Simulation summary

interstitial C at the coincidence interface of Si-terminated CoSi2(111) with two sheets of graphene, one solute atom per 1.10 nm², matched at 3:7 surface cells, rotated by 10.9°, graphene strained by 0.1% and 0.1% / RPBE+D4 (remark: not checked against measurements; an idealized interface, with no sites tried inside the graphene; it's nearly two separate defects in one place) / segregation energy from its most stable form, which pushes one Co off its site into an interstice, in bulk CoSi2 (negative if bound) (most stable site): -0.91 eV